Pb2SiSe4 in P21/c, monoclinic, under biaxial strain of -1.5% in the (001) plane
functional: DFT (PBEsol)
longest Se bond length in the first coordination shell: 2.292 angstrom
(001) out-of-plane strain: 1.443 %

Pb4SSeTe2 in Pmm2, orthorhombic, under biaxial strain of -0.8% in the (010) plane
functional: r2SCAN meta-GGA
longest Se bond length in the first coordination shell: 3.186 angstrom

ReW2TaSe8 in Pmm2, orthorhombic, +0.8% uniaxial strain parallel to [001]
functional: PBE+D3(BJ)
longest Se bond length in the first coordination shell: 2.572 angstrom
average transverse strain: -0.144 %

BiSb3Se2Te4 in Imm2, orthorhombic
functional: r2SCAN meta-GGA
longest Se bond length in the first coordination shell: 3.197 angstrom

Mo2NbSe4 in C2/m, monoclinic, +3% uniaxial strain parallel to [001]
functional: DFT (PBEsol)
longest Se bond length in the first coordination shell: 2.753 angstrom
average transverse strain: -0.911 %

Mo4S3Se4Te in Cm, -0.8% uniaxial strain along [010]
functional: r2SCAN+D3(BJ)
longest Se bond length in the first coordination shell: 2.534 angstrom
average transverse strain: 0.155 %

HfPbLi2Se4 in Pmm2, orthorhombic, at 3 GPa
functional: DFT (PBEsol)
longest Se bond length in the first coordination shell: 2.819 angstrom
(V − V0)/V0: -7.125 %

W2Re2Se7Te in Pm, +3% uniaxial strain along [100]
functional: PBE+D3(BJ)
longest Se bond length in the first coordination shell: 2.617 angstrom
average transverse strain: -0.682 %